DFT results

InGaZnO4 (space group R3m) doped with 3.1×10²¹ cm⁻³ B on 25% of the Zn sites, layered Ga/Zn ordering, periodically repeated neutral impurities of C_s symmetry, r2SCAN lattice of the pure host crystal, spin-orbit coupling not included
functional: HSE06 on r2SCAN geometries
remark: not checked against measurements; the host is distorted throughout the cell; another form is close in energy, and other methods may prefer it
electron Fermi energy referenced to the conduction band edge: 2.014 eV

the reaction Ti(CH3)Cl3* → Ti(CH3)Cl2* + Cl* on Si-terminated C54-TiSi2(111) precovered with 5.9 I per nm², 1.36 nm² cell
functional: harmonic transition-state theory on rev-vdW-DF2
remark: this method missed its lab check on clean surfaces' barriers; an adsorbed state may be short-lived; the layer has a lower arrangement that the search missed; may be too fast, as any rise to the separated fragments isn't counted
log₁₀ of the forward rate constant k_f (s⁻¹) at 200 °C: 7.6
log₁₀ of the forward rate constant k_f (s⁻¹) at 300 °C: 8.3
log₁₀ of the forward rate constant k_f (s⁻¹) at 400 °C: 8.8

amorphous oxide of In and Ga in the atomic ratio 3:1, In atom (bonded to 6 O; 3.01 Å from the defect) at an O vacancy with one H 2.3 Å away (charge -1; as H on metal; the missing O was bonded to 4 In; the metals nearest to the vacant site are Ga at 1.6 Å, In at 2.2 Å, In at 2.3 Å, In at 2.6 Å and In at 3.7 Å)
functional: DFT-r2SCAN
remark: such values missed their lab check, which had only other elements; a learned potential made the glass; it may ionize in a larger cell; metals trap two of the electrons, and in HSE06 such forms are almost never as stable as charge +1
quadrupole coupling constant C_Q of ¹¹⁵In: 220 MHz
η_Q: 0.38

splitting of surface-bound HCOOH into surface-bound COOH and H on the iridium (211) surface already carrying 1.6 cyclopentadienyl ligands per square nanometer, 1.82 nm² of surface per periodic cell
functional: RPBE//rev-vdW-DF2
activation energy (E_a) relative to the adsorbed reactant state: 0.20 eV
reverse activation barrier from the separately adsorbed products: 1.35 eV

gas-phase proton-transfer reaction SiF(OCH3)3 + CH3OH → Si(OCH3)4 + HF
functional: ωB97M-V//ωB97X-D3(BJ)
remark: this method missed its lab check on activation energies
enthalpy of the singlet transition state relative to the separated reactants at 298 K: 85.5 kJ/mol

otherwise clean InAs(110) surface, reaction H2(g) + CH3* → H* + CH4(g) (exchange with a surface group; the molecule's H atom bonds to the surface group's C atom, and the rest of the molecule stays on the surface) at a surface In atom, H adsorbed on a neighbouring As atom, 1.57 nm² slab cell
functional: r2SCAN+rVV10
remark: not checked against measurements
forward reaction barrier from the adsorbed state: 1.26 eV
saddle-point energy relative to the separated reactants: 1.17 eV
reverse activation energy from the adsorbed products: 1.51 eV
overall energy barrier including desorption (largest rise from any state to a later one): 1.26 eV

monoclinic HfO2 (P21/c), F on O's site next to Lu on Hf's site, charge -1, spin 1/2, on the O site with 3 Hf at a mean 2.08 Å, about C1 symmetry, nucleus: Hf with 7 O at 2.04 to 2.24 Å, 3.53 Å from the atom with the most spin
functional: PBEsol on HSE06 geometries
remark: hardly checked against measurements for such a metal; the orbital term is left out, and may be large; the isotropic part lacks core polarization
isotropic hyperfine coupling constant of ¹⁷⁷Hf: 11.4 MHz
¹⁷⁷Hf dipolar HFC A_dip (A∥ = A_iso + 2A_dip): -0.37 MHz

interstitial O near the interface of amorphous HfO2 on amorphous InGaZnO4, 6.9 Å into the amorphous InGaZnO4 from interface 2, bonded to 1 In + 1 O + 1 Zn at charge 0, bonded to 1 Ga + 3 Zn at charge -2
functional: HISS
remark: one site in one model; includes a wider rearrangement of the stack; the defect moves or rebonds away from this site; not converged with the cell's size; its depth differs with its charge; the same calculation in HSE06 missed its lab check
E(0/-2) − E_V, with E_V of amorphous InGaZnO4: 2.12 eV

pristine monoclinic ZrO2(-111), surface O atom (bonded to 2 Zr, and to C of the adsorbate; 0.1 Å above the adsorbate-free surface's top heavy atom) beside intact adsorbed CO2, adsorbed at an areal density of 0.75/nm²
functional: r2SCAN ΔSCF on r2SCAN+rVV10 geometries
remark: its lab check passed, but had no case like this
O 1s core-level binding energy (CLBE, from the surface's pre-adsorption vacuum level, aligned to one measured peak): 536.83 eV
O 1s core-level shift with respect to the substrate line: 1.68 eV
O 1s initial-state shift vs. the substrate line: 0.74 eV
final-state contribution to the O 1s core-level shift relative to the substrate peak: 0.94 eV

ZrN (Fm-3m), B trapped at a vacancy of N, B next to 6 Zr
functional: DFT-r2SCAN
energy quantum of the softest of the three localised boron vibrations with the host held fixed: 80 meV
B LVM energy (middle of 3 modes, fixed host): 80 meV
vibrational quantum hν of B in a rigid host (stiffest of three modes): 80 meV

β-Ga2O3, pair made of O-site C and an O monovacancy, first O site 4-coordinate by Ga, mean 2.01 Å, second O site 3-coordinate by Ga, mean 1.87 Å, spin-only moments 0 μB (charge +2) and 1 μB (charge +1), charge +1 in a higher-lying local minimum
functional: DFT-r2SCAN
remark: one charge is never the lowest (negative U); from an extrapolated curve; such values missed their lab check
lattice relaxation energy in charge state +1, starting from the relaxed structure of charge state +2: 1.76 eV

wurtzite ZnO (P63mc), Zn-site As, spin state with total moment 0 μB for defect charge +3 and 1 μB for defect charge +2
functional: DD-r2SCAN
remark: one charge is never the lowest (negative U); from an extrapolated curve; such values missed their lab check
lattice relaxation energy in charge state +2, starting from the relaxed structure of charge state +3: 1.33 eV
Huang-Rhys parameter for charge state +2, from the relaxed geometry of charge state +3: 36

Mn monomer at an A step (square microfacet) on Cu(111)
functional: RPBE
energy at the lower step edge relative to the terrace: -0.562 eV

CH3C(CH3)NCHCH2 adsorbed on the (10-11) facet of Ni2Al3 with Al as the terminating layer
functional: rev-vdW-DF2
remark: this method missed its lab check on binding energies
adsorption free energy in the harmonic approximation at 200 °C and 10 Pa: -1.30 eV
adsorption free energy in the harmonic approximation at 300 °C and 10 Pa: -0.98 eV
adsorption free energy in the harmonic approximation at 400 °C and 10 Pa: -0.65 eV

4H-SiC (P63mc), B on Si's site next to Ga on Si's site, 4H polytype, charge -1, C1 symmetry, atom: the defect's B, with 4 C as neighbours
functional: DFT-r2SCAN
Einstein wavenumber ν̃_E in the stiffest direction with the remaining atoms held fixed: 648 cm-1
Einstein wavenumber along the intermediate principal axis (all other atoms fixed): 606 cm-1
lowest vibrational wavenumber from the single-atom partial Hessian (all other atoms frozen): 474 cm-1

O_i near the a-HfO2/a-In2O3 interface, 5.0 Å from interface 2 inside amorphous In2O3, coordinated by 2 In + 1 O in the +2 charge state and by 3 In in the -2 state, Fermi level at the a-In2O3 valence-band maximum, isolated O2 molecule as reference
functional: HISS
remark: one site in one model; its depth differs with its charge; not checked against measurements
formation energy for a defect charge of +2: -3.33 eV